Computed values

We ran transition-state theory on HSE06-D3(BJ)//r²SCAN+rVV10 on trimethylaluminium adsorbed on a full inhibitor layer of (dimethylamino)trimethylsilane (bound by SiMe3(NMe2) + H* → SiC3H9* + C2H7N; 2.8 per nm²), less one molecule per cell, on amorphous SiO2 surface bearing 4.1 OH groups per nm² (1.45 nm² periodic slab, gas held at 10 Pa) (remark: not checked against measurements; one patch of a glass that a learned potential made; the slab has a lower form; with estimated vibrations) and found that its log10 of the equilibrium fractional coverage by the intact molecule, ignoring reactions (250 °C) is -6.1.